First-principles data

formula & space group & case & functional & strain normal to the (001) plane [%] \\
\hline
LaIrSi$_{3}$ & I4mm, #107 & -1% biaxial strain in the (001) plane & r2SCAN meta-GGA & 0.715 \\
WPt$_{3}$ & I4/mmm, #139 & -1.5% biaxial strain in the (001) plane & DFT (PBE) & 1.764 \\
Ba$_{2}$MnCdO$_{4}$ & P4/mmm, #123 & +2.4% biaxial strain in the (001) plane & DFT (PBEsol) & -1.998 \\
SiC (silicon carbide) & I$\bar{4}$m2, #119 & -2% biaxial strain in the (001) plane & DFT (PBEsol) & 1.404 \\
rutile-type magnesium fluoride & - & +0.8% biaxial strain in the (001) plane & DFT (PBE) & -0.475 \\
WMoO$_{6}$ & P4/n, #85 & +2.4% biaxial strain in the (001) plane & DFT (PBEsol) & -0.605 \\
Cu$_{2}$ZnSnS$_{4}$ (CZTS) & I$\bar{4}$, #82 & +2% biaxial strain in the (001) plane & r2SCAN meta-GGA & -2.486 \\
Bi$_{2}$O$_{2}$Se (bismuth oxyselenide) & I4/mmm, #139 & +1.6% biaxial strain in the (001) plane & DFT (PBEsol) & -1.192 \\
Sr$_{2}$HfSnO$_{6}$ & I4/m, #87 & -3% biaxial strain in the (001) plane & DFT (PBEsol) & 1.992 \\
Pb$_{2}$TiSnO$_{6}$ & I4mm, #107 & +0.8% biaxial strain in the (001) plane & r2SCAN meta-GGA & -0.736 \\
chalcopyrite CuGaSe2 & I-42d & +2% biaxial strain in the (001) plane & DFT (PBE) & -2.328 \\
Fe$_{2}$Co$_{2}$N & P4/mmm, #123 & -1.2% biaxial strain in the (001) plane & DFT (PBE) & 0.781 \\